## a-Si3N4 with 4.3 NH2/nm² and 4.3 NH/nm², reaction C5H7O2* + H* → Hacac at a full inhibitor layer of acetylacetone (enol) (bound by Hacac + NH2* → C5H7O2* + NH3; 3.4 per nm²), in-plane cell area 1.16 nm²
transition-state theory on HSE06-D3(BJ)//r2SCAN+rVV10 results
remark: r2SCAN+rVV10 missed its lab check on layers' densities and losses; a higher saddle may lie on the way; from a constrained structure, not a true saddle; its edge-sharing tetrahedra may be unusually reactive; one patch of a glass that a learned potential made; the slab has a lower form; with estimated vibrations
Arrhenius activation energy of the forward reaction (250 °C): 4.46 eV
log10 of the rate constant of the forward reaction in s⁻¹ (250 °C): -29.5